crystal; symmetry; case; functional; remark; result
Al3Sc; Pm-3m; randomly placed Ar atoms on Sc sites, 2.9 per 100 lattice sites, or 12% of the Sc sites, atoms at rest, averaged over directions; LDA + Kubo-Greenwood on PBEsol geometries; -; "residual resistivity ρ_0 26.2 μΩ·cm; ρ_res/c (c = defect concentration) 9.1 μΩ cm per % of sites"
Mg-for-Co substitution at the coincidence-site-lattice interface of CoSi2(111) (Si-terminated) and TaN(0001) (WC-type, Ta-terminated); -; solute coverage 1 atom per 0.86 nm², 7:12 coincidence cell, 10.9° rotation, TaN strained -2.2% and -2.2%; r²SCAN; "not checked against measurements; an idealized interface, with no sites tried inside the TaN; the conductor would break within itself first"; free-surface segregation energy from its most stable form, off the lattice sites beside an empty Co site, in bulk CoSi2 (negative if bound) (solute on the TaN fracture surface) -2.72 eV